Simulation summary

A (112̄0) slab of C₂TiV (approximately 7 Å thick, indexed in the ordered unit cell, with Ta on the outermost V sites) was studied in HSE06, where its calculated bandgap equals 0.00 eV.
Within rev-vdW-DF2, a two-dimensional (2D) nanosheet of Ge₃O₈Sn₅ in Pmm2 (1-layer) is found to have a heat of formation of -1.32 eV/atom.
The (110) surface of TiTa2NbC4 in P4/mmm (4.4 Å film) was studied in r²SCAN, where its average nearest-neighbor distance equals 2.133 angstrom, its z_max − z_min of the slab's atomic positions equals 2.393 angstrom and its shortest interatomic distance d_min equals 2.107 angstrom.
Within r²SCAN, Pt_Cu in AuCuSi₂Y₂ in P6̄m2 (sublattice concentration 1/4) is found to have a substitution energy E_sub of -1.75 eV.
Within r²SCAN, the (110) surface of Ca2LaY in P4mm (10.5 Å film) is found to have an average nearest-neighbor distance of 3.574 angstrom, a z_max − z_min of the slab's atomic positions of 8.360 angstrom and a shortest interatomic distance d_min of 3.372 angstrom.
Ag_Zn in hexagonal SeZn (sublattice concentration 1/18) was studied in r²SCAN (remark: doubtful), where its net magnetic moment of the simulation cell (spin only) equals 0.263 μ_B and its largest single-site spin moment (m_max) equals 0.040 μ_B.
AuTe₄Y₅(001) in I4/m (6.1 Å thick layer) was studied in r2SCAN+SOC (remark: doubtful), where its electronic DOS in a window of about ±0.2 eV centered on the Fermi energy equals 0.667 states/eV per atom.
Within DD-r2SCANH, Cd₃Mg₃S₄Te₂ in P3m1 is found to have a calculated largest Eg near the Fermi energy of 1.446 eV and a calculated E_gap (HOMO-LUMO) of 1.446 eV.